Simulation summary

SrMgSbBr (R-3m) was studied in HSE06 hybrid DFT (remark: or more), where its HSE06 hole effective mass along the heaviest direction equals 50 m_e.
AlGeSe (R-3m) (carriers: holes) was studied in HSE06 hybrid DFT (remark: or more), where its HSE06 hole effective mass along the heaviest direction equals 50 m_e.
Ag<sub>2</sub>HfI<sub>2</sub>Cl<sub>4</sub> (P2/c) (carriers: holes) was studied in HSE06 hybrid DFT (remark: or more), where its HSE06 hole effective mass along the heaviest direction equals 50 m_e.
Mg<sub>3</sub>In<sub>2</sub>AlP<sub>3</sub>Se<sub>2</sub>S (Pmc2<sub>1</sub>) was studied in HSE06 hybrid DFT (remark: or more), where its HSE06 hole effective mass along the heaviest direction equals 50 m_e.
Within HSE06 hybrid DFT, ZnBeS2 (Pmn21) (remark: or more) is found to have a HSE06 hole effective mass along the heaviest direction of 50 m_e.
Within HSE06 hybrid DFT, BaAgTeF (P4/nmm) (remark: or more) is found to have a HSE06 hole effective mass along the heaviest direction of 50 m_e.
Within HSE06 hybrid DFT, AgGaSi<sub>3</sub>H<sub>2</sub>Cl<sub>3</sub> (P-1) (remark: or more) is found to have a HSE06 hole effective mass along the heaviest direction of 50 m_e.